DFT results

[optB86b-vdW on r2SCAN geometries] niobium trialuminide (I4/mmm), Ta substituting for Al, the lowest of the inequivalent sites (remark: not checked against measurements): solution energy of Ta relative to bulk Ta and bulk Al = 1.37 eV
[LAK on r2SCAN geometries] amorphous In-Ga oxide (In:Ga = 3:1), O atom (bonded to 2 In and 2 Ga; 3.75 Å from the defect) at two interstitial H from a split H2 (charge 0; as one H on metal and a hydroxyl; the metals nearest to either H are In at 1.9 Å, In at 2.4 Å, Ga at 2.4 Å, In at 2.5 Å and In at 2.9 Å) (remark: such values missed their lab check; a learned potential made the glass): ¹⁷O C_Q = -2.11 MHz